Simulation summary

- TaFePb2O6 (Pmm2, orthorhombic): LAK (remark: not the ground state) calculated band gap 0.53 eV
- InSnAu2Co (P3m1, trigonal), AFM, alternating (0001) planes: DFT (PBEsol) density of states within about 0.4 eV of the Fermi level 0.704 states/eV per atom, largest spin moment on one atom 0.624 μB, energy relative to the ferromagnetic start -1.45 meV per Co atom
- PuPd2Si2 (I4/mmm): DFT (PBEsol) net magnetic moment 0.00 μB per atom
- PbAl2S4 (I422): vdW-DF2 formation energy -1.21 eV per atom
- Ag4Au2PtNi (Pm, monoclinic), (001) in-plane biaxial strain of -3%: EAM (force field) volume 15.4 Å³ per atom
- Be5Hg2S7 (I-4m2, tetragonal): r2SCAN meta-GGA (remark: doubtful) mean electronic relative permittivity 6.257, long-wavelength refractive index (mean over directions) 2.502
- CSe2 (Pbcn, orthorhombic): r2SCAN+D3(BJ) (remark: doubtful) mean electron effective mass 1.11 electron masses
- Hg4CdSe3Te2 (Cm, monoclinic): r2SCAN+rVV10 formation energy -0.27 eV per atom
- FeLaSe3 (Pnma, orthorhombic), AFM, alternating (001) planes: r2SCAN meta-GGA volume 23.8 Å³ per atom
- SnMgP2O8 (C2/m, monoclinic): MACE-MPA-0+D3(BJ) (machine-learned potential) formation energy -2.45 eV per atom
- MnCaF6 (P312, trigonal): DFT (PBEsol) (remark: doubtful) mean electron effective mass 8.34 electron masses
- Pt2PdTa3 (P4/mmm, tetragonal): PBEsol+DMFT largest lasting moment of a d shell in the paramagnet 0.013 μB, largest instantaneous moment of a d shell 0.835 μB, mass enhancement of the quasiparticles 1.006
- Al4InAs4Sb (R3m, rhombohedral), (0001) in-plane biaxial strain of -1%: DFT (PBEsol) mean electron effective mass 0.08 electron masses
- AgF2H (R-3m): HSE06 hybrid DFT calculated band gap 3.55 eV
- W6NiGa (Pm-3): DFT-LDA volume 14.5 Å³ per atom
- Ni2Pt3Co2 (R3m, rhombohedral): BEEF-vdW density of states within about 0.2 eV of the Fermi level 1.224 states/eV per atom, spin polarisation near the Fermi level -65.42 %, largest spin moment on one atom 1.850 μB